Simulation summary

amorphous In-Ga-Zn oxide (In:Ga:Zn = 1:2:1), O atom (bonded to 2 In, 1 Ga and 1 Zn at 1.94 to 2.38 Å), defect-free, quenched sample 7 by HSE06 on r2SCAN geometries (remark: such values missed their lab check; a learned potential made the glass) -> ¹⁷O quadrupolar coupling constant C_Q -1.86 MHz
amorphous Ga2O3, O atom (bonded to 3 Ga; 2.38 Å from the defect) at an O vacancy with one H 2.1 Å away (charge -1; as H on metal; the missing O was bonded to 3 Ga; the metals nearest to the vacant site are Ga at 1.4 Å, Ga at 1.6 Å, Ga at 2.2 Å, Ga at 3.2 Å and Ga at 3.6 Å) by LAK on r2SCAN geometries (remark: such values missed their lab check; a learned potential made the glass; metals trap two of the electrons) -> ¹⁷O quadrupolar coupling constant C_Q 4.50 MHz
amorphous In-Ga-Zn oxide (In:Ga:Zn = 3:1:1), O atom (bonded to 2 In, 1 Ga and 1 Zn; 3.71 Å from the defect) at interstitial H (charge -1; as a hydroxyl; nearest metals Zn at 2.4 Å, Zn at 2.7 Å, In at 2.7 Å, In at 2.9 Å and In at 2.9 Å) by LAK on r2SCAN geometries (remark: such values missed their lab check; a learned potential made the glass; metals trap two of the electrons, and in HSE06 such forms are almost never as stable as charge +1; includes a lasting rearrangement of the glass) -> ¹⁷O quadrupolar coupling constant C_Q 2.39 MHz
amorphous In-Zn-O with In:Zn = 2:1, O atom (bonded to 4 Zn; 3.75 Å from the defect) at interstitial H (charge -1; as a hydroxyl; nearest metals Zn at 2.4 Å, In at 2.8 Å, In at 2.9 Å, In at 3.0 Å and In at 3.1 Å) by r²SCAN (remark: such values missed their lab check; a learned potential made the glass; metals trap two of the electrons, and in HSE06 such forms are almost never as stable as charge +1; the sign means little, as η is near 1) -> ¹⁷O quadrupolar coupling constant C_Q 1.55 MHz, asymmetry η_Q of the quadrupole coupling tensor 0.96
amorphous Ga-Zn-O with Ga:Zn = 2:1, O atom (bonded to 2 Ga and 1 Zn at 1.84 to 2.07 Å), pristine structure from quench run 8 by HSE06 on r2SCAN geometries (remark: such values missed their lab check; a learned potential made the glass; the sign means little, as η is near 1) -> ¹⁷O quadrupolar coupling constant C_Q -5.10 MHz
amorphous Ga-Zn-O with Ga:Zn = 5:1, O atom (bonded to 3 Ga at 1.88 to 1.95 Å), pristine structure from quench run 3 by HSE06 on r2SCAN geometries (remark: such values missed their lab check; a learned potential made the glass) -> ¹⁷O quadrupolar coupling constant C_Q 4.74 MHz
amorphous In-Zn-O with In:Zn = 1:2, O atom (bonded to 3 In and 1 Zn; 3.71 Å from the defect) at interstitial H (charge +1; as a hydroxyl; nearest metals Zn at 2.4 Å, Zn at 2.4 Å, Zn at 2.5 Å, Zn at 2.6 Å and In at 2.8 Å) by r²SCAN (remark: such values missed their lab check; a learned potential made the glass) -> ¹⁷O quadrupolar coupling constant C_Q -2.13 MHz, asymmetry η_Q of the quadrupole coupling tensor 0.87
amorphous In-Ga-Zn oxide (In:Ga:Zn = 3:2:1), O atom (bonded to 1 In and 2 Ga; 2.97 Å from the defect) at interstitial H (charge -1; as a hydroxyl; nearest metals Ga at 2.5 Å, In at 2.7 Å, In at 2.9 Å, In at 2.9 Å and In at 3.0 Å) by r²SCAN (remark: such values missed their lab check; a learned potential made the glass; it may ionize in a larger cell; metals trap two of the electrons, and in HSE06 such forms are almost never as stable as charge +1; includes a lasting rearrangement of the glass) -> ¹⁷O quadrupolar coupling constant C_Q 4.07 MHz, asymmetry η_Q of the quadrupole coupling tensor 0.66